* BHN(CH3)2 adsorbed on the Mo (111) facet: rev-vdW-DF2 shortest bond from adsorbate B to surface Mo 2.33 Å, shortest bond from adsorbate H to surface Mo 1.86 Å, shortest bond from adsorbate N to surface Mo 2.25 Å, B-H bond length within the adsorbate 1.33 Å, B-N bond length within the adsorbate 1.54 Å, longest N-C bond length within the adsorbate 1.48 Å